Simulation summary

formula & space group & system & functional & wavenumber of the lowest-lying optical phonon at the Brillouin zone centre (negative if imaginary) [cm⁻¹] \\
\hline
NbTi₂SiC₄ & P3m1 & - & MACE-MPA-0 (machine-learned potential) & 79.78 \\
UHg2 & P6/mmm & +3.6% biaxial strain in the (0001) plane & PBEsol & 48.68 \\
Ba2Al3FeO8 & P3 & - & PBEsol & -26.94 \\
PdO₂F & C222₁ & - & PET-OMat-S (machine-learned potential) & 93.79 \\